Simulation summary

We ran rev-vdW-DF2 on PbWS3Se in #156 and found that its E_f is -0.17 eV/atom.

When Pb2LaTaO6 in #25 is calculated with PBE0@PBE, the calculated direct band gap is 3.851 eV.

When ordered Hf0.4Zr0.2Ti0.4N in #139 (under biaxial strain of +1.5% in the (001) plane, other dimensions fixed) is calculated with DFT (PBEsol), the average DOS within approximately ±0.2 eV of the Fermi level is 0.416 states/eV per atom, the strain energy E_s is 10.21 meV atom⁻¹ and the mean in-plane normal stress in the tension-positive convention is 9.972 GPa.

We ran revPBE on sodium zinc orthosilicate in #7 and found that its conduction-band effective mass is 0.43 m_e.

We ran DFT-LDA on Nb2WMoS8 in P3m1 (+1% biaxial strain in the (0001) plane) (remark: doubtful) and found that its average DOS within approximately ±0.4 eV of the Fermi level is 0.356 states/eV per atom.

When K3Cl2I in #187 is calculated with DFT (PBE), the calculated direct band gap is 3.565 eV.

When ZrSnS4 in #156 is calculated with rev-vdW-DF2, the calculated direct band gap is 1.477 eV.

We ran DFT (PBEsol) on scandium orthotantalate in #115 (remark: without LO-TO splitting) and found that its highest optical phonon frequency at Γ is 682 cm^-1.

We ran CHGNet 0.3.0 (machine-learned potential) on ordered In0.25Ga0.5Al0.25P in #6 (+1.5% (010) biaxial strain) and found that its mean atomic volume is 22.1 A^3/atom.

We ran PET-OMat-S (machine-learned potential) on a sheet of W2Se3S (+2% uniaxial strain along a shortest lattice vector) and found that its strain energy E_s is 4.061 meV atom⁻¹ and its uniaxial stress (tension positive) is 2.050 N/m.

We ran PET-OMat-S (machine-learned potential) on Hg2Cd5S6Te in #160 and found that its polycrystalline shear modulus in the Voigt-Reuss-Hill approximation is 15.94 GPa, its VRH-averaged elastic modulus E is 43.03 GPa, its single-crystal elastic constant C11 is 72.31 GPa, its single-crystal elastic constant C12 is 35.86 GPa, its single-crystal elastic constant C13 is 32.88 GPa and its single-crystal elastic constant C33 is 81.64 GPa.

We ran DFT (PBE) on HFeSe2 in #58 (+1% (001) biaxial strain) and found that its net magnetic moment μ is 0.24 μB/atom.

When ordered GeS0.5Se0.5 in #31 is calculated with DFT-LDA, the mean atomic volume is 20.1 A^3/atom.

Experiment gives unstrained MgTe (wurtzite, P63mc) a = 4.53, c = 7.35 Å and a density of 3.86 g/cm³ (calculated (X-ray) density). We ran DFT (PBE) on wurtzite magnesium telluride (-0.5% (0001) biaxial strain) and found that its a-axis length is 4.585 Å, its cell length c is 7.533 Å, its density is 3.679 g/cm³, its ⟨d_NN⟩ is 2.810 Å, its shortest Mg–neighbor distance in the first coordination shell is 2.810 Å and its longest Mg–X distance (X = first-shell neighbor) is 2.822 Å.

We ran r2SCAN meta-GGA on ordered Si0.25Ge0.75 in #115 (+3.6% (001) biaxial strain) (remark: without LO-TO splitting) and found that its highest optical phonon frequency at Γ is 382 cm^-1.

When Al3PAs2 in P3m1 is calculated with PET-OMat-S (machine-learned potential), the E_f is -0.52 eV/atom.

When TiSiCSn in Pmm2 is calculated with DFT (PBE), the average DOS within approximately ±0.2 eV of the Fermi level is 0.656 states/eV per atom, the ⟨v_F⟩ is 2.613 10⁵ m/s, the degree of spin polarisation around E_F is 8.03 % and the maximum local spin moment is 0.615 Bohr magnetons.

We ran r²SCAN+D3(BJ)-ATM on BaAl2ZrO6 in #155 and found that its calculated direct band gap is 3.544 eV.

When ordered Sn0.5Si0.5O2 in #5 (+3% (100) biaxial strain) is calculated with SevenNet-l3i5 (machine-learned potential), the mean atomic volume is 20.4 A^3/atom.

When Pd (Fm-3m) is measured, the C44 is 70.77 GPa (single crystal, 220 K), the Poisson's ratio is 0.39 (fcc, 298 K, annealed), the longitudinal speed of sound is 4540 m/s, or 4.54 km/s (fcc, 293 K), the transverse speed of sound is 1932 m/s (polycrystal, 293 K) and the Debye temperature is 275 K. We ran DFT (PBE) on palladium and found that its single-crystal elastic constant C44 is 72.43 GPa, its ν_H is 0.370, its polycrystalline longitudinal sound velocity is 4.524 km s⁻¹, its isotropic aggregate V_S is 2.052 km s⁻¹ and its Debye temperature from elastic wave velocities is 277.1 K.

We ran PET-OMAD-S (machine-learned potential) on SrSnHf2O6 in #123 (at p = 4 GPa) and found that its mean atomic volume is 13.4 A^3/atom.

We ran DFT (PBEsol) on ZrVTe8 in #89 (uniaxial strain ε = +0.5% along [110]) and found that its net magnetic moment μ is 0.07 μB/atom.

When ordered ReS0.75Se1.25 in #156 is calculated with rev-vdW-DF2, the mean atomic volume is 19.0 A^3/atom.

When Ge2SbScO5 in P3m1 is calculated with SCAN (remark: doubtful: it includes the strain energy of another functional's geometry), the E_f is -1.65 eV/atom.